{"formula": "Rb2LiCdF6", "sg": "Fm-3m", "xc": "OFR2", "remark": "doubtful: it includes the strain energy of another functional's geometry", "formation energy [eV atom⁻¹]": -2.36}